Relaxed structures from a DFT study of Zn on Al's site at the Al core of the 30° Shockley partial in AlSb (F-43m)

They can include metastable forms and reference structures, such as a clean host or a free molecule. Learned potentials proposed many of the starting structures, and made any amorphous part.

The defect in the dipole's cell (Al287Sb288Zn, net moment 1 μB), relaxed in r2SCAN:
576
Lattice="23.3494 -21.4254 1.0394 22.1577 21.4254 -0.9375 0 0 17.4789" pbc="T T T"
Sb 13.611 10.241 -0.395
Al 16.151 11.128 -0.266
Al 31.297 11.147 -0.33
Sb 18.73 6.681 -0.21
Sb 26.311 6.672 -0.168
Al 21.257 7.564 -0.171
Al 28.821 7.568 -0.22
Sb 21.23 10.239 -0.191
Sb 28.791 10.237 -0.234
Al 23.754 11.127 -0.182
Sb 16.179 13.812 -0.245
Al 18.718 14.698 -0.165
Al 26.278 14.697 -0.178
Sb 23.87 3.107 -0.079
Al 18.797 4.007 -0.135
Al 26.379 4 -0.096
Sb 23.758 13.802 -0.149
Sb 18.783 17.375 -0.082
Sb 26.308 17.371 -0.099
Al 16.55 0.446 0.044
Al 21.323 18.283 -0.048
Sb 14.085 -0.478 0.102
Al 24.013 0.436 0.052
Al 14.126 -3.157 0.288
Al 29.252 -3.131 0.279
Sb 31.905 -7.574 0.434
Sb 34.457 -3.93 0.448
Al 11.685 -6.84 0.498
Al 34.437 -6.634 0.54
Sb 11.692 -4.212 0.505
Sb 9.139 -7.625 0.643
Al 6.659 -3.136 0.778
Al 37.017 -3.064 0.893
Sb 6.728 -0.448 0.96
Al 4.27 0.476 1.039
Sb 44.862 -0.46 1.148
Al 42.365 0.452 1.195
Sb 37.166 -0.393 1.299
Sb 4.611 3.138 1.317
Al 7.184 3.999 1.402
Sb 7.239 6.682 1.499
Al 37.572 4.085 1.599
Sb 37.62 6.745 1.648
Al 9.791 7.537 1.701
Sb 12.436 3.064 1.823
Sb 35.063 3.271 1.818
Al 32.572 7.65 1.827
Sb 32.564 10.302 1.842
Al 12.342 11.16 1.766
Sb 14.91 6.674 1.87
Sb 17.429 10.242 1.931
Al 14.962 3.993 1.952
Al 30.148 4.016 2.035
Sb 22.527 6.673 2.023
Sb 30.088 6.69 1.959
Al 17.445 7.563 1.96
Al 25.046 7.561 2.017
Sb 25.013 10.234 2
Al 19.962 11.128 1.991
Al 27.53 11.124 1.96
Sb 19.978 13.806 2.021
Sb 27.523 13.792 1.991
Al 22.507 14.699 2.044
Sb 10.406 -0.662 2.078
Sb 20.079 3.114 2.073
Sb 27.648 3.111 2.095
Al 22.598 4 2.094
Sb 22.56 17.375 2.128
Al 25.086 18.284 2.11
Sb 32.724 -0.457 2.188
Al 12.793 0.429 2.243
Al 20.249 0.446 2.243
Al 27.784 0.439 2.237
Al 22.917 -17.39 2.348
Sb 25.286 -0.461 2.251
Sb 17.747 -0.45 2.277
Sb 20.394 -18.296 2.377
Sb 22.99 -14.714 2.436
Sb 22.925 -4.016 2.382
Al 17.877 -3.121 2.399
Al 25.443 -3.132 2.396
Al 17.973 -13.798 2.497
Al 25.52 -13.825 2.452
Sb 17.977 -11.13 2.528
Sb 25.544 -11.148 2.484
Al 28.078 -10.267 2.536
Al 20.494 -10.245 2.482
Sb 20.47 -7.574 2.465
Sb 28.068 -7.588 2.509
Al 15.422 -6.697 2.542
Al 22.988 -6.689 2.453
Sb 15.376 -4.025 2.483
Sb 30.556 -4.02 2.5
Al 30.599 -6.699 2.592
Al 10.399 -3.256 2.642
Al 33.079 -3.087 2.558
Al 35.046 0.726 2.606
Sb 33.165 -11.189 2.694
Al 12.937 -10.277 2.67
Sb 12.926 -7.622 2.7
Sb 35.714 -7.566 2.751
Al 7.877 -6.745 2.846
Sb 7.887 -4.086 2.916
Al 38.262 -6.706 2.969
Sb 38.323 -4.024 3.046
Al 8.176 0.437 3.08
Al 40.885 -3.144 3.151
Sb 3.07 -0.459 3.222
Al 0.584 0.46 3.269
Sb 41.139 -0.472 3.367
Al 38.647 0.411 3.431
Sb 8.496 3.079 3.579
Sb 38.803 3.106 3.727
Al 11.075 3.904 3.941
Sb 11.073 6.61 3.916
Al 36.367 7.624 3.851
Al 33.866 4.192 4.016
Sb 33.829 6.829 4.004
Al 13.607 7.544 4.03
Sb 13.612 10.241 3.975
Al 31.303 11.159 4.046
Al 28.826 7.578 4.146
Sb 28.795 10.247 4.136
Al 16.151 11.127 4.104
Sb 16.177 13.811 4.124
Sb 16.26 3.108 4.177
Sb 31.428 3.115 4.203
Al 18.789 4 4.238
Sb 18.725 6.676 4.161
Sb 26.316 6.677 4.203
Al 21.253 7.563 4.2
Sb 21.23 10.239 4.179
Al 23.755 11.13 4.188
Sb 23.765 13.806 4.22
Al 18.716 14.694 4.209
Al 26.287 14.703 4.192
Sb 23.875 3.11 4.291
Al 26.383 4.004 4.271
Sb 18.777 17.372 4.296
Sb 26.335 17.38 4.27
Al 21.315 18.28 4.327
Sb 21.535 -0.452 4.431
Al 16.435 0.442 4.434
Al 24.036 0.441 4.427
Al 31.526 0.423 4.398
Sb 24.165 -18.289 4.524
Al 26.705 -17.389 4.548
Sb 13.921 -0.468 4.523
Sb 29.03 -0.46 4.451
Al 19.148 -17.391 4.578
Sb 26.782 -14.711 4.638
Al 21.736 -13.819 4.628
Sb 24.259 -7.58 4.646
Sb 19.149 -4.015 4.584
Sb 26.729 -4.024 4.602
Al 21.658 -3.123 4.558
Al 29.252 -3.126 4.649
Sb 19.216 -14.714 4.663
Al 29.324 -13.832 4.713
Sb 21.752 -11.142 4.663
Sb 29.359 -11.147 4.733
Al 24.277 -10.255 4.665
Al 16.721 -10.244 4.724
Sb 16.697 -7.578 4.714
Al 19.209 -6.686 4.651
Al 26.787 -6.699 4.679
Al 14.101 -3.137 4.662
Sb 14.215 -11.149 4.823
Sb 31.915 -7.565 4.799
Sb 34.48 -3.913 4.796
Al 31.9 -10.262 4.854
Al 11.641 -6.702 4.875
Al 34.447 -6.623 4.899
Sb 11.604 -4.024 4.885
Sb 9.134 -7.605 5.018
Al 6.704 -3.149 5.145
Al 37.067 -3.11 5.233
Al 35.12 0.728 5.234
Sb 6.914 -0.466 5.277
Al 4.403 0.453 5.384
Sb 44.838 -0.463 5.538
Sb 37.439 -0.476 5.645
Al 42.353 0.455 5.587
Sb 4.63 3.127 5.68
Al 7.195 3.994 5.755
Al 37.614 4.1 5.927
Sb 7.246 6.68 5.859
Sb 37.635 6.755 6.011
Sb 35.128 3.244 6.138
Al 9.795 7.537 6.066
Al 12.342 11.162 6.134
Sb 12.404 3.047 6.205
Sb 14.9 6.66 6.243
Al 32.574 7.647 6.208
Sb 32.566 10.3 6.22
Al 14.943 3.975 6.329
Sb 30.089 6.691 6.325
Al 17.437 7.556 6.33
Sb 17.426 10.236 6.3
Al 27.528 11.122 6.33
Sb 20.082 3.116 6.441
Al 30.15 4.017 6.365
Sb 22.527 6.675 6.393
Al 25.045 7.562 6.385
Sb 25.011 10.234 6.37
Al 19.96 11.124 6.361
Sb 19.979 13.803 6.392
Sb 27.518 13.79 6.366
Al 22.508 14.699 6.413
Sb 32.99 -0.383 6.54
Sb 27.651 3.111 6.463
Al 22.599 4.002 6.462
Sb 22.564 17.375 6.495
Al 25.091 18.288 6.474
Sb 17.766 -0.454 6.601
Sb 25.293 -0.458 6.637
Al 20.261 0.447 6.591
Al 27.795 0.44 6.623
Sb 20.393 -18.292 6.745
Al 22.918 -17.386 6.72
Al 12.646 0.412 6.722
Sb 22.991 -14.71 6.805
Al 25.52 -13.815 6.822
Sb 20.472 -7.57 6.84
Al 22.992 -6.686 6.825
Sb 15.377 -4.031 6.835
Sb 22.93 -4.013 6.757
Al 17.877 -3.124 6.758
Al 25.449 -3.129 6.768
Al 17.987 -13.791 6.861
Sb 17.982 -11.124 6.9
Sb 25.549 -11.138 6.853
Al 28.084 -10.255 6.907
Al 20.5 -10.241 6.853
Sb 28.083 -7.573 6.877
Al 15.426 -6.701 6.9
Sb 30.592 -3.992 6.859
Al 33.12 -3.045 6.902
Al 12.938 -10.282 7.01
Sb 12.927 -7.627 7.012
Al 30.618 -6.679 6.956
Sb 33.166 -11.188 7.062
Sb 35.712 -7.563 7.118
Al 7.872 -6.75 7.227
Al 10.382 -3.253 7.161
Al 38.264 -6.72 7.345
Sb 7.871 -4.093 7.316
Sb 38.322 -4.037 7.426
Al 40.881 -3.146 7.53
Sb 3.103 -0.453 7.546
Al 0.611 0.459 7.618
Al 8.022 0.466 7.56
Sb 10.393 -0.653 7.709
Sb 41.123 -0.47 7.772
Al 38.657 0.49 7.815
Sb 8.464 3.102 7.961
Sb 38.813 3.156 8.093
Al 36.372 7.632 8.212
Al 11.059 3.909 8.319
Al 33.861 4.1 8.326
Sb 11.065 6.613 8.288
Sb 13.61 10.242 8.343
Sb 33.857 6.759 8.358
Al 13.602 7.545 8.4
Al 31.295 11.149 8.418
Sb 16.273 3.109 8.544
Sb 18.728 6.682 8.531
Al 28.821 7.567 8.514
Sb 28.79 10.236 8.506
Al 16.152 11.123 8.476
Sb 16.18 13.806 8.498
Sb 31.404 3.142 8.566
Al 18.794 4.009 8.605
Al 26.381 4.003 8.637
Sb 26.31 6.674 8.573
Al 21.255 7.565 8.569
Sb 21.228 10.24 8.551
Al 23.753 11.129 8.559
Sb 23.757 13.804 8.593
Al 18.719 14.694 8.579
Al 26.277 14.698 8.563
Sb 26.308 17.372 8.644
Al 31.643 0.483 8.695
Sb 23.872 3.108 8.66
Sb 18.785 17.373 8.668
Al 21.326 18.281 8.698
Sb 14.081 -0.478 8.841
Sb 21.507 -0.451 8.806
Sb 29.136 -0.45 8.796
Al 16.545 0.447 8.784
Al 24.015 0.438 8.799
Sb 24.171 -18.289 8.891
Al 26.713 -17.391 8.909
Al 21.649 -3.121 8.927
Al 19.172 -17.379 8.953
Sb 19.222 -14.704 9.033
Sb 26.784 -14.713 9.002
Al 21.743 -13.812 9
Sb 21.759 -11.137 9.033
Al 24.284 -10.249 9.036
Sb 24.27 -7.573 9.015
Al 19.2 -6.683 9.022
Al 26.799 -6.689 9.047
Sb 19.137 -4.011 8.955
Sb 26.75 -4.012 8.969
Al 14.124 -3.156 9.028
Al 29.281 -3.123 9.012
Al 29.329 -13.84 9.078
Sb 29.359 -11.153 9.102
Al 16.714 -10.244 9.093
Sb 16.685 -7.575 9.086
Sb 14.198 -11.131 9.191
Al 31.899 -10.266 9.222
Sb 31.91 -7.568 9.168
Al 11.684 -6.838 9.239
Sb 11.69 -4.21 9.245
Sb 34.458 -3.926 9.164
Al 34.443 -6.638 9.272
Sb 9.138 -7.623 9.388
Al 6.658 -3.134 9.52
Al 37.032 -3.151 9.604
Sb 6.727 -0.447 9.704
Al 4.269 0.476 9.786
Sb 44.876 -0.462 9.905
Sb 37.351 -0.473 9.951
Al 42.386 0.456 9.962
Sb 4.609 3.138 10.059
Al 7.183 3.998 10.142
Sb 7.238 6.682 10.238
Al 37.642 4.109 10.315
Sb 37.631 6.762 10.379
Al 9.79 7.537 10.44
Al 35.101 0.726 10.486
Al 12.341 11.159 10.505
Sb 12.435 3.064 10.563
Sb 35.109 3.327 10.553
Sb 14.909 6.675 10.609
Al 32.586 7.623 10.558
Sb 32.571 10.281 10.579
Al 14.961 3.994 10.692
Sb 30.092 6.69 10.693
Al 17.443 7.564 10.702
Sb 17.427 10.243 10.675
Sb 25.012 10.234 10.74
Al 19.96 11.128 10.733
Al 27.529 11.123 10.698
Sb 27.523 13.792 10.731
Sb 10.405 -0.661 10.821
Sb 20.077 3.115 10.811
Sb 27.649 3.108 10.827
Al 22.595 4.002 10.83
Al 30.142 4.02 10.756
Sb 22.525 6.674 10.763
Al 25.044 7.562 10.756
Sb 19.976 13.806 10.766
Al 22.506 14.699 10.787
Sb 22.558 17.375 10.875
Al 25.085 18.284 10.854
Sb 17.741 -0.451 11.016
Sb 25.321 -0.457 10.982
Sb 32.829 -0.45 11.002
Al 12.791 0.429 10.983
Al 20.243 0.446 10.981
Al 27.831 0.439 10.96
Sb 20.401 -18.291 11.122
Al 22.925 -17.386 11.091
Sb 22.934 -4.012 11.12
Al 17.874 -3.122 11.138
Al 25.455 -3.128 11.132
Sb 22.994 -14.71 11.176
Al 17.989 -13.791 11.233
Al 25.524 -13.821 11.191
Sb 25.55 -11.142 11.223
Al 20.5 -10.241 11.22
Sb 20.474 -7.57 11.204
Sb 28.079 -7.578 11.248
Al 22.994 -6.685 11.191
Sb 15.374 -4.028 11.222
Sb 30.582 -4.005 11.239
Sb 17.982 -11.125 11.266
Al 28.084 -10.26 11.275
Al 15.421 -6.699 11.28
Al 30.614 -6.691 11.332
Al 33.128 -3.122 11.315
Sb 33.163 -11.189 11.433
Al 12.938 -10.283 11.406
Sb 12.925 -7.627 11.438
Al 10.399 -3.255 11.383
Sb 35.709 -7.566 11.492
Al 7.877 -6.744 11.588
Al 38.259 -6.717 11.712
Sb 7.887 -4.085 11.657
Sb 38.312 -4.033 11.799
Al 8.177 0.438 11.822
Al 40.871 -3.145 11.894
Sb 3.068 -0.459 11.971
Al 0.581 0.459 12.029
Sb 41.084 -0.463 12.109
Al 38.605 0.484 12.205
Sb 8.496 3.08 12.318
Sb 38.8 3.154 12.486
Al 36.375 7.616 12.594
Al 11.075 3.904 12.681
Sb 11.073 6.611 12.655
Sb 33.845 6.783 12.734
Sb 13.61 10.243 12.715
Al 33.831 4.137 12.793
Al 13.607 7.545 12.77
Al 16.148 11.132 12.848
Al 31.307 11.15 12.78
Sb 16.259 3.108 12.916
Sb 31.387 3.132 12.95
Sb 18.724 6.676 12.901
Sb 26.316 6.676 12.939
Al 21.252 7.562 12.94
Al 28.826 7.577 12.883
Sb 21.23 10.238 12.919
Sb 28.796 10.246 12.873
Al 23.754 11.129 12.928
Sb 16.169 13.819 12.875
Al 26.287 14.702 12.931
Sb 23.874 3.109 13.025
Al 18.789 4 12.977
Al 26.381 4.004 13.005
Sb 23.765 13.805 12.961
Al 18.71 14.7 12.95
Sb 18.764 17.38 13.041
Sb 26.337 17.379 13.01
Al 24.039 0.439 13.149
Al 21.305 18.282 13.069
Sb 21.537 -0.453 13.16
Sb 29.074 -0.462 13.179
Al 16.432 0.441 13.174
Al 31.563 0.471 13.197
Sb 24.163 -18.29 13.27
Al 19.162 -17.382 13.325
Al 26.704 -17.389 13.29
Sb 19.149 -4.017 13.321
Sb 26.737 -4.02 13.339
Al 21.658 -3.124 13.294
Sb 13.919 -0.469 13.263
Sb 19.217 -14.706 13.406
Sb 26.779 -14.712 13.379
Al 21.739 -13.815 13.369
Sb 21.754 -11.139 13.403
Al 24.279 -10.253 13.404
Sb 24.262 -7.577 13.385
Al 19.208 -6.687 13.389
Al 26.791 -6.697 13.418
Al 14.1 -3.139 13.401
Al 29.265 -3.133 13.393
Al 29.322 -13.834 13.452
Sb 29.356 -11.15 13.474
Al 16.72 -10.248 13.463
Sb 16.696 -7.581 13.452
Sb 31.908 -7.572 13.543
Sb 14.212 -11.156 13.56
Al 31.897 -10.268 13.594
Al 11.641 -6.706 13.614
Al 34.442 -6.641 13.649
Sb 11.604 -4.027 13.624
Sb 34.47 -3.935 13.568
Sb 9.136 -7.613 13.754
Al 6.704 -3.148 13.885
Al 37.045 -3.106 13.982
Sb 6.916 -0.466 14.018
Al 4.407 0.453 14.126
Sb 37.289 -0.451 14.316
Sb 44.795 -0.459 14.282
Al 42.296 0.453 14.348
Sb 4.632 3.126 14.421
Al 7.196 3.995 14.495
Sb 7.245 6.679 14.599
Al 37.594 4.117 14.705
Sb 37.632 6.769 14.764
Al 9.795 7.537 14.806
Zn 35.07 0.721 14.873
Sb 12.404 3.046 14.944
Sb 35.103 3.284 14.927
Al 32.583 7.627 14.947
Al 12.341 11.16 14.877
Sb 14.9 6.661 14.982
Sb 17.426 10.237 15.04
Sb 32.569 10.284 14.95
Al 14.944 3.975 15.068
Al 30.126 4.028 15.134
Sb 22.528 6.673 15.131
Sb 30.086 6.697 15.064
Al 17.437 7.556 15.07
Al 25.047 7.56 15.124
Sb 25.013 10.231 15.109
Al 19.959 11.125 15.1
Al 27.529 11.119 15.069
Sb 19.978 13.804 15.129
Sb 27.52 13.787 15.104
Sb 20.083 3.114 15.179
Sb 27.635 3.108 15.199
Al 22.601 4 15.2
Al 22.508 14.699 15.151
Sb 22.563 17.375 15.232
Al 25.09 18.288 15.211
Sb 17.767 -0.455 15.337
Al 20.263 0.445 15.324
Al 27.781 0.436 15.34
Sb 25.282 -0.462 15.357
Sb 32.849 -0.449 15.379
Sb 20.381 -18.296 15.497
Al 22.909 -17.39 15.464
Sb 22.984 -14.714 15.548
Sb 22.927 -4.015 15.493
Al 17.877 -3.126 15.496
Al 25.445 -3.132 15.504
Al 12.648 0.412 15.464
Al 17.986 -13.787 15.608
Al 25.514 -13.821 15.563
Sb 17.981 -11.121 15.641
Sb 25.542 -11.145 15.593
Al 28.077 -10.266 15.648
Al 20.498 -10.241 15.593
Sb 20.47 -7.57 15.578
Sb 28.069 -7.587 15.619
Al 15.426 -6.703 15.639
Al 22.99 -6.688 15.563
Sb 15.378 -4.033 15.574
Sb 30.565 -4.021 15.612
Al 30.602 -6.701 15.704
Al 33.092 -3.097 15.684
Sb 33.165 -11.19 15.803
Al 12.938 -10.287 15.75
Sb 12.928 -7.632 15.75
Sb 35.708 -7.567 15.867
Al 10.383 -3.255 15.9
Al 7.874 -6.753 15.962
Al 38.251 -6.696 16.092
Sb 7.873 -4.096 16.054
Sb 38.294 -4.009 16.188
Al 40.856 -3.134 16.273
Sb 3.096 -0.453 16.28
Al 0.602 0.458 16.348
Al 8.025 0.467 16.3
Sb 10.395 -0.655 16.451
Sb 41.008 -0.452 16.518
Al 38.494 0.472 16.59
Sb 8.466 3.102 16.7
Sb 38.777 3.141 16.856
Sb 11.066 6.614 17.028
Al 36.36 7.632 16.969
Al 11.06 3.909 17.059
Al 33.839 4.115 17.121
Sb 33.84 6.772 17.118
Al 13.603 7.545 17.14
Sb 16.275 3.108 17.283
Sb 31.381 3.138 17.311
Sb 21.506 -0.452 17.54
Sb 29.034 -0.464 17.542
Al 31.512 0.469 17.472
Sb 24.169 -18.292 17.63
Al 26.711 -17.392 17.648
Al 19.138 -17.391 17.699
Sb 26.782 -14.715 17.741
Al 21.731 -13.82 17.741
Sb 19.137 -4.012 17.694
Sb 26.728 -4.025 17.71
Al 21.648 -3.123 17.666
Sb 19.21 -14.713 17.778
Al 29.327 -13.843 17.818
Sb 29.357 -11.157 17.842
Sb 21.751 -11.144 17.773
Al 24.276 -10.257 17.776
Al 16.711 -10.244 17.835
Sb 16.684 -7.575 17.826
Sb 24.259 -7.582 17.755
Al 19.199 -6.684 17.761
Al 26.786 -6.7 17.788
Sb 14.195 -11.131 17.935
Al 31.896 -10.27 17.964
